{"formula": "ordered Cs0.5Li0.5Cl", "sg": "C2/c", "xc": "r2SCAN+rVV10 and r2SCAN", "Raman shift of the strongest line [cm-1]": 185, "percentage share of the strongest Raman line in the spectrum's area": 21, "Raman scattering efficiency of the most intense mode [×10⁻⁹ per cm per sr]": 9.0, "summed Raman efficiency ΣS_i (all peaks) [×10⁻⁹ per cm per sr]": 43, "average high-frequency dielectric constant ε∞": 2.48}
{"formula": "15R-SiC", "sg": "R3m", "measured": "electronic permittivity = 6.52 (15R, in the basal plane, 300 K)", "xc": "r²SCAN", "Raman shift of the strongest line [cm-1]": 788, "percentage share of the strongest Raman line in the spectrum's area": 33, "Raman scattering efficiency of the most intense mode [×10⁻⁹ per cm per sr]": 51, "summed Raman efficiency ΣS_i (all peaks) [×10⁻⁹ per cm per sr]": 150, "average high-frequency dielectric constant ε∞": 6.61}
{"formula": "thallium(I) orthovanadate", "sg": "Imm2", "xc": "r²SCAN", "Raman shift of the strongest line [cm-1]": 299, "percentage share of the strongest Raman line in the spectrum's area": 27, "Raman scattering efficiency of the most intense mode [×10⁻⁹ per cm per sr]": 520, "summed Raman efficiency ΣS_i (all peaks) [×10⁻⁹ per cm per sr]": 1900, "average high-frequency dielectric constant ε∞": 5.20}
{"formula": "Ba4Ta2WO12 (barium tantalum tungsten oxide)", "sg": "R3m", "xc": "r²SCAN", "Raman shift of the strongest line [cm-1]": 324, "percentage share of the strongest Raman line in the spectrum's area": 22, "Raman scattering efficiency of the most intense mode [×10⁻⁹ per cm per sr]": 230, "summed Raman efficiency ΣS_i (all peaks) [×10⁻⁹ per cm per sr]": 1000, "average high-frequency dielectric constant ε∞": 4.44}